First-principles data

- antifluorite dipotassium telluride: HSE06 calculated energy gap 3.00 eV
- KSeO2F in P21/m: r²SCAN average volume per atom 18.3 A^3/atom
- Rh2CdH2 in I4/mmm: r²SCAN formation energy per atom -0.03 eV per atom
- Na7Au3O2 in I4/mmm: HSE06 calculated energy gap 1.90 eV
- Ti2CN in I41/amd: r2SCAN, from the Fermi surface average plasma frequency 5.53 eV
- SrGaSi in P-6m2: linear response in PBEsol electron-phonon coupling constant λ 1.90
- Sr2(BH4)I3 in R3m: r²SCAN formation energy per atom -1.08 eV per atom
- ScVNi6 in P63/mmc: r²SCAN average volume per atom 11.6 A^3/atom